Computed values

Al0.3125Ga0.6875As0.5625Sb0.4375/Al0.4375Ga0.5625As0.5625Sb0.4375 heterojunction grown on InP(001) | HSE06+SOC | CBM of Al0.4375Ga0.5625As0.5625Sb0.4375 relative to Al0.3125Ga0.6875As0.5625Sb0.4375: 0.104 eV | VBM of Al0.3125Ga0.6875As0.5625Sb0.4375 relative to Al0.4375Ga0.5625As0.5625Sb0.4375: 0.056 eV | calculated band gap of Al0.3125Ga0.6875As0.5625Sb0.4375: 1.130 eV | calculated band gap of Al0.4375Ga0.5625As0.5625Sb0.4375: 1.291 eV
P4/mbm RbAlF4(100) on Pc Ag2ZnSiS4(010) | r2SCAN+rVV10 with HSE06 band edges | VBM of RbAlF4 relative to Ag2ZnSiS4: -4.77 eV | CBM of RbAlF4 relative to Ag2ZnSiS4: 1.91 eV
Sb in place of Si at the interface of Ti5Si3(10-11) on Si(001), 1.69×10¹⁴ per cm² | DFT (r2SCAN) (remark: an idealized interface; this method failed its lab check) | n-type SBH: 0.09 eV | valence-band Schottky barrier: 0.69 eV
Pt(001) on CeO2(110) (fluorite structure) | r2SCAN+rVV10 | equilibrium interfacial distance d0: 2.14 Å
Nb4N5 on BeTe (110) | DFT (r2SCAN) | specific interface energy γi: 1.13 J/m^2
CuS (0001)/Ta3N5 (001) contact | r2SCAN+rVV10 with HSE06 band edges (remark: this method failed a lab check: a barrier's change between two metals on one substrate) | electron Schottky barrier: 0.84 eV | hole Schottky barrier: 1.39 eV
Fm-3m Ag(100) on I4mm Pb2ZrTiO6(110) [perovskite (100)] | r2SCAN+rVV10 (remark: this method failed a lab check: work of separation) | interfacial work of separation: 1.06 J/m^2
I-42d ZnSnAs2(110) on R-3m RbPrSe2(10-11) | r2SCAN+rVV10 | interfacial work of separation: 0.44 J/m^2 | smallest cross-interface atomic separation: 2.56 Å | interfacial dipole energy: 1.83 eV
crystalline WN in contact with ZrO2 | DFT (r2SCAN) (remark: a learned potential made the glass) | electrode work function (WF) after interface cleavage: 3.940 eV | unrelaxed Wad: 2.713 J/m^2
NiSi2 on Si (100), with interfacial W | DFT (r2SCAN) | specific interface energy γi: 0.84 J/m^2
GaN covered by B2Sr2O5 | DFT (r2SCAN) (remark: a learned potential made the glass) | gate dielectric density: 3.361 g/cm3 | electronic contribution to the insulator's dielectric constant: 2.553
R-3m RbTmS2(10-14) on P-4m2 AlInP2(100) [zincblende (110)] | r2SCAN+rVV10 with HSE06 band edges (remark: 4f levels left out) | VBM of RbTmS2 relative to AlInP2: -0.79 eV | CBM of RbTmS2 relative to AlInP2: 0.21 eV
InAsP (43.75% P)/In0.875Al0.125As0.4375P0.5625 heterojunction grown on InAs0.5625P0.4375(001) | HSE06+SOC | CBM of In0.875Al0.125As0.4375P0.5625 relative to InAs0.5625P0.4375: 0.227 eV | VBM of InAs0.5625P0.4375 relative to In0.875Al0.125As0.4375P0.5625: 0.060 eV | calculated band gap of InAs0.5625P0.4375: 0.741 eV | calculated band gap of In0.875Al0.125As0.4375P0.5625: 1.028 eV
bilayer TaNi2Te2 | r2SCAN+rVV10 | normal traction–separation stiffness: 49.2 GPa/nm | shear stiffness Ks: 16.5 GPa/nm | interlayer distance between facing atomic planes: 3.281 Å
interface between Sb (0001) and PbWO4 (001) | r2SCAN+rVV10 with HSE06 band edges | electron Schottky barrier: 1.28 eV
crystalline Ca in contact with HfO2 | DFT (r2SCAN) (remark: a learned potential made the glass) | electrode work function (WF) after interface cleavage: 2.967 eV | unrelaxed Wad: 3.297 J/m^2